First-principles data

According to HSE06, substitutional gallium on the tin site paired with substitutional nitrogen on the oxygen site (GaSn–NO) in α-stannous oxide has a transition level above valence band (0/-2) of 0.59 eV and a transition level below conduction band (0/-2) of 0.02 eV. According to r²SCAN with HSE06 band edges, Cl on O's site in rock-salt BaO (Fm-3m) has a transition level above valence band (+1/0) of 3.32 eV and a transition level below conduction band (+1/0) of 0.00 eV. According to HSE06, substitutional aluminum on the hafnium site (AlHf) in Hf1 O8 Zr3 (P1, triclinic) has a transition level above valence band (+1/-1) of 1.35 eV and a transition level below conduction band (+1/-1) of 4.21 eV. At the HSE06 level, hydrogen in an interstitial position ($\mathrm{H_{i}}$) in rhodium sesquioxide(II) shows a transition level above valence band (+1/0) of 1.64 eV and a transition level below conduction band (+1/0) of 0.90 eV. According to r²SCAN with HSE06 band edges, substitutional sulfur on the fluorine site (SF) in Ba1 C1 F2 O3 Zn1 (P6$_3$/m, hexagonal) (remark: further charges may be stable) has a transition level above valence band (+3/+1) of 1.32 eV, a transition level below conduction band (+3/+1) of 5.83 eV, a transition level above valence band (+1/0) of 2.09 eV, a transition level below conduction band (+1/0) of 5.06 eV, a transition level above valence band (0/-1) of 3.04 eV and a transition level below conduction band (0/-1) of 4.10 eV. According to r²SCAN with HSE06 band edges, substitutional antimony on the aluminum site (SbAl) in α-aluminium oxide (remark: further charges may be stable) has a transition level above valence band (+2/0) of 4.24 eV, a transition level below conduction band (+2/0) of 3.86 eV, a transition level above valence band (0/-1) of 6.98 eV, a transition level below conduction band (0/-1) of 1.12 eV, a transition level above valence band (-1/-2) of 7.20 eV and a transition level below conduction band (-1/-2) of 0.89 eV. At the r²SCAN with HSE06 band edges level, a vacant titanium site (VTi) in Ca1 O6 Sc2 Ti1 (R3, rhombohedral) shows a transition level above valence band (+4/+3) of 0.56 eV, a transition level below conduction band (+4/+3) of 4.65 eV, a transition level above valence band (+1/0) of 1.25 eV, a transition level below conduction band (+1/0) of 3.95 eV, a transition level above valence band (-3/-4) of 2.20 eV and a transition level below conduction band (-3/-4) of 3.01 eV. At the HSE06 level, substitutional nitrogen on the oxygen site (NO) in SmOF (samarium oxide fluoride) (R$\bar{3}$m, rhombohedral) (remark: further charges may be stable; 4f levels left out) shows a transition level above valence band (+3/+2) of 1.38 eV, a transition level below conduction band (+3/+2) of 4.86 eV, a transition level above valence band (+2/0) of 2.13 eV, a transition level below conduction band (+2/0) of 4.11 eV, a transition level above valence band (0/-1) of 2.28 eV and a transition level below conduction band (0/-1) of 3.96 eV.